Simulation summary

4H-SiC (P6<sub>3</sub>mc, No. 186), Ga<sub>C</sub>, 4H phase, 1×10²⁰ defects/cm³ on C h sites, +2 charge state, spin moment 3 μ<sub>B</sub> each, excluding scattering by free carriers
functional: r2SCAN + T-matrix and Boltzmann transport
remark: this method missed its lab check on dopants that give free carriers; the defect's scattering is probably a little low; leaves out scattering by the defect's spin or reorientation
average phonon-defect relaxation rate 1/τ at 2 THz, force-constant change only: 0.27 ns⁻¹
average phonon-defect relaxation rate 1/τ at 3 THz, force-constant change only: 1.4 ns⁻¹
average phonon-defect relaxation rate 1/τ at 4 THz, force-constant change only: 4.8 ns⁻¹
average phonon-defect relaxation rate 1/τ at 6 THz, force-constant change only: 88 ns⁻¹
average phonon-defect relaxation rate 1/τ at 8 THz, force-constant change only: 150 ns⁻¹
average phonon-defect relaxation rate 1/τ at 12 THz, force-constant change only: 100 ns⁻¹

α-Ga2O3 (R-3c), Mo on Ga's site, charge +3, no free-carrier scattering, 1e20 defects/cm³
functional: HSE06 (partly with r2SCAN force constants) + T-matrix and Boltzmann transport
remark: the same calculation in r2SCAN missed its lab check on dopants that give free carriers; the defect's scattering is probably a little low; the change in the bonds probably reaches beyond the atoms calculated
average phonon-defect relaxation rate 1/τ at 1.5 THz, force-constant change only: 4.4 ns⁻¹
average phonon-defect relaxation rate 1/τ at 2 THz, force-constant change only: 19 ns⁻¹
average phonon-defect relaxation rate 1/τ at 3 THz, force-constant change only: 130 ns⁻¹
average phonon-defect relaxation rate 1/τ at 4 THz, force-constant change only: 120 ns⁻¹
average phonon-defect relaxation rate 1/τ at 6 THz, force-constant change only: 130 ns⁻¹
average phonon-defect relaxation rate 1/τ at 8 THz, force-constant change only: 150 ns⁻¹

ZnO, Sc<sub>Zn</sub>, net charge +1 per defect, number density 1 x 10^20/cm^3, scattering by free charge carriers excluded
functional: PBEsol (partly with r2SCAN force constants) + T-matrix and Boltzmann transport
remark: the same calculation in r2SCAN missed its lab check on dopants that give free carriers; the defect's scattering is probably a little low; the longest shear waves are probably too slow
average phonon-defect relaxation rate 1/τ at 0.5 THz, force-constant change only: 0.036 ns⁻¹
average phonon-defect relaxation rate 1/τ at 1 THz, force-constant change only: 0.37 ns⁻¹